First-principles data

Task: estimate the ωB97M-V/SMD//B3LYP-D4 result for the first intermediate in the aqueous cleavage of the Si-Si bond of SiH2(NH2)-SiH3 (a cluster model of silicon-rich nitride) by OH⁻ (3 further explicit waters, etchant at 1 mol/L, associative path; at this point: adduct).
Answer: WBI(Si–Si_leaving) 0.92, net atomic charge of the silicon centre from intrinsic atomic orbitals 0.87 e, intrinsic atomic orbital (IAO) charge of the departing silicon 0.27 e and Si-O Wiberg bond order (new bond) 0.40